compound; system; theory; remark; result
amorphous indium gallium zinc oxide with an atomic ratio of In:Ga:Zn = 3:1:1; "O atom (neighbours Zn at 1.96 Å (which has 4 O), Zn at 1.96 Å (4 O), Zn at 1.98 Å (4 O), In at 2.14 Å (6 O); 2.92 Å from the defect) at an O vacancy holding one H (charge -1; as H on metal; the missing O was bonded to 2 In and 2 Zn; nearest metals Zn at 1.7 Å, Zn at 1.9 Å, In at 2.4 Å, Zn at 2.5 Å and Ga at 3.2 Å)"; r2SCAN ΔSCF; "not checked against measurements; a learned potential made the glass; it may ionize in a larger cell; metals trap two of the electrons, and in HSE06 such forms are almost never as stable as charge +1; includes a lasting rearrangement of the glass; without the cell's charged background, about 0.2 eV higher per unit of positive charge"; O 1s XPS binding energy shift vs. the mean over O atoms in the defect-free film 0.43 eV
amorphous indium gallium zinc oxide with an atomic ratio of In:Ga:Zn = 2:1:3; "O atom (of a hydroxyl; neighbours In at 2.12 Å (which has 4 O), In at 2.32 Å (5 O), In at 2.60 Å (6 O); H at 0.973 Å; 0.97 Å from the defect) at interstitial H (charge +1; as a hydroxyl; nearest metals In at 2.5 Å, In at 2.7 Å, In at 2.8 Å, Zn at 2.9 Å and Zn at 3.1 Å)"; r2SCAN ΔSCF; "a learned potential made the glass; without the cell's charged background, about 0.2 eV higher per unit of positive charge"; O 1s XPS binding energy shift vs. the mean over O atoms in the defect-free film 1.90 eV
amorphous Ga2O3; O atom (neighbours Ga at 1.81 Å (which has 4 O), Ga at 1.91 Å (6 O), Ga at 1.95 Å (5 O)), defect-free, quenched sample 5; r2SCAN ΔSCF; "not checked against measurements; a learned potential made the glass"; O 1s XPS binding energy shift vs. the mean over O atoms in the defect-free film -0.15 eV
amorphous Al₂O₃ capacitor with Mo(110) electrodes and 6.2 excess O atoms per nm²; "O atom (bonded to 2 Al at 1.72 to 1.86 Å and 1 La at 2.29 Å; bonded to the added La; 3.5 Å into the amorphous Al2O3 from the electrode's outer plane) at La on Al's site (2.4 Å into the amorphous Al2O3 from the electrode's outer plane) in a stack"; LAK ΔSCF on r2SCAN geometries; "atoms' shifts narrowly missed their lab check; one small model of the interface; the stack has a lower, rebuilt form"; O 1s core-level shift (CLS) referenced to the same atom in the defect-free cell -0.63 eV